First-principles data

Calculations on intermetallic MoSn2 (space group P6_222, hexagonal) with r2SCAN yield an elastic modulus c11 of 228 GPa, an elastic modulus c12 of 67.6 GPa, an elastic modulus c13 of 76.9 GPa, an elastic modulus c33 of 237 GPa and an elastic modulus c44 of 71.6 GPa.
Calculations on Ca4ZrTi3Ge4O20 (space group P-1) with r2SCAN yield a shear modulus of 62.2 GPa, an E-modulus of 158 GPa, a negative ratio of transverse to axial strain of 0.27, a ρ of 4.23 g/cm^3, an inverse volume compressibility of 108 GPa and a universal anisotropy index A^U of 1.4.
Calculations on intermetallic Hf2ZnAl3 (space group R-3m, rhombohedral) with r2SCAN yield a plasma frequency ωp of 3.26 eV, a vF,rms of 4.54 ×10⁵ m/s, a λ × ρ0 of 21.7 ×10⁻¹⁶ Ω m², a smallest intraband plasma frequency of 3.11 eV, a Drude plasma energy (maximum over directions) of 3.33 eV and a ρλ product along the best axis of 20.7 ×10⁻¹⁶ Ω m².
Calculations on Mg5MnI12 (magnesium manganese iodide) (space group C2/m, monoclinic) with r2SCAN+U+rVV10 yield a magnitude of ms(Mn) with SOC of 4.62 Bohr magnetons.